{"compound": "InAl5N4As2", "space_group": "R3", "system": "+1.6% biaxial strain in the (0001) plane", "method": "GGA-PBEsol", "energy relative to the unstrained cell [meV/atom]": 6.071, "mean in-plane stress, positive in tension [GPa]": 3.767}
{"compound": "rhombohedral lead tin oxide (Pb3SnO6)", "space_group": "R-3", "system": "+1% [11-20] uniaxial strain", "method": "MACE-MPA-0+D3(BJ) (machine-learned potential)", "energy relative to the unstrained cell [meV/atom]": 0.625, "uniaxial stress, positive in tension [GPa]": 1.386}
{"compound": "double perovskite strontium aluminum tantalate", "system": "(110) biaxial strain, ε = +2%", "method": "r²SCAN", "energy relative to the unstrained cell [meV/atom]": 11.11, "mean in-plane stress, positive in tension [GPa]": 7.285}
{"compound": "10H-silicon carbide", "space_group": "P3m1", "system": "-1% [0001] uniaxial strain", "method": "DFT-LDA", "energy relative to the unstrained cell [meV/atom]": 1.798, "uniaxial stress, positive in tension [GPa]": -5.586}
{"compound": "tetragonal B2NP", "space_group": "P-4m2", "system": "(110) biaxial strain, ε = -1.2%", "method": "GGA-PBEsol", "energy relative to the unstrained cell [meV/atom]": 4.354, "mean in-plane stress, positive in tension [GPa]": -6.828}
{"compound": "delafossite AgAlO2", "space_group": "R-3m", "system": "+4.5% shear strain between [0001] and [11-20]", "method": "PET-OMat-S+D3(BJ) (machine-learned potential)", "energy relative to the unstrained cell [meV/atom]": 1.346, "shear stress [GPa]": 0.921}
{"compound": "monoclinic SiO2 (silicon dioxide)", "space_group": "C2", "system": "-0.75% [100] uniaxial strain", "method": "non-SCC DFTB (tight binding)", "energy relative to the unstrained cell [meV/atom]": 0.169, "uniaxial stress, positive in tension [GPa]": -0.441}
{"compound": "GeAs2Te4", "space_group": "R-3m", "system": "+2.4% biaxial strain in the (0001) plane, other dimensions held", "method": "r²SCAN+rVV10+SOC", "energy relative to the unstrained cell [meV/atom]": 11.37, "mean in-plane stress, positive in tension [GPa]": 2.583}
{"compound": "zinc-blende Si0.5Ge0.5", "system": "(110) biaxial strain, ε = +2%", "method": "GGA-PBEsol", "energy relative to the unstrained cell [meV/atom]": 9.551, "mean in-plane stress, positive in tension [GPa]": 3.507}
{"compound": "tetragonal beryllium gallium aluminum selenide (BeGaAlSe4)", "space_group": "I-4", "system": "(001) biaxial strain, ε = -1.6%", "method": "PET-OMAD-S (machine-learned potential)", "energy relative to the unstrained cell [meV/atom]": 2.595, "mean in-plane stress, positive in tension [GPa]": -1.218}
{"compound": "cubic yttrium rhodium telluride (YRhTe)", "space_group": "F-43m", "system": "under biaxial strain of -2.4% in the (111) plane, other dimensions fixed", "method": "r²SCAN", "energy relative to the unstrained cell [meV/atom]": 21.90, "mean in-plane stress, positive in tension [GPa]": -6.622}
{"compound": "trigonal LiInTe2 (lithium indium telluride)", "space_group": "P-3m1", "system": "+1.5% [11-20] uniaxial strain", "method": "DFT-LDA", "energy relative to the unstrained cell [meV/atom]": 0.834, "uniaxial stress, positive in tension [GPa]": 0.758}